First-principles data

| Crystal | Symmetry | Case | Method | Remark | Result | observed |
|---|---|---|---|---|---|---|
| CsPSO2 | Immm, No. 71 | - | DFT-r2SCAN | - | calculated band gap 3.74 eV | - |
| L12 FePt3 | Pm-3m, No. 221 | -1.6% isotropic strain within the (001) plane | DFT-r2SCAN | not the ground state | density of states within about 0.2 eV of the Fermi level 0.711 states/eV per atom; mean Fermi velocity 4.312 10⁵ m/s; spin polarisation near the Fermi level -25.85 %; largest spin moment on one atom 3.557 μB; energy relative to the unstrained cell 6.626 meV/atom; mean in-plane stress, positive in tension -4.968 GPa | unstrained FePt3 (Pm-3m): ordered moment = 3.3 μB (for Fe) |